First-principles data

| Compound | System | Functional | Shortest C–Rh bond length between adsorbate and surface [Å] | Shortest O–Rh bond length between adsorbate and surface [Å] | Longest intra-adsorbate C-H bond length [Å] | Intra-adsorbate C–C bond length [Å] | d(C–O) in the adsorbate [Å] | d(O–H) in the adsorbate [Å] |
|---|---|---|---|---|---|---|---|---|
| CH3CHOH adsorbed on Rh(111) precovered with 2.5 Me-amd per nm² | 1.57 nm² cell, Me-amd: N,N'-dimethylacetamidinate | rev-vdW-DF2 | 2.08 | 2.25 | 1.11 | 1.51 | 1.46 | 0.99 |